Formula; Symmetry; Theory; Volumetric mass density [g/cc]; Signed distance to the hull of all other phases (positive above) [meV/atom]; Cohesive energy (E_coh) [eV atom⁻¹]
Zn2B2O5; Imm2; r2SCAN meta-GGA; 4.17; 92; 5.40